Simulation summary

Task: estimate the r2SCAN+rVV10 result for CrPoBr in P3m1.
Answer: opposite-spin valence band edge below the VBM 0.83 eV and absolute difference between majority- and minority-spin CBM energies 1.29 eV

Q: What does r2SCAN shifted to the HSE06 gap give for AgHgS2O8 in C2/m?
A: The computed absorption onset relative to the band gap is 0.10 eV, the direct-transition absorption onset at α = 10 × 10⁴ cm⁻¹ is 1.80 eV, the α at 589 nm (direct transitions only) is 11 per μm and the theoretical maximum power conversion efficiency of a 0.5 μm thick solar cell from direct absorption is 25.5 %.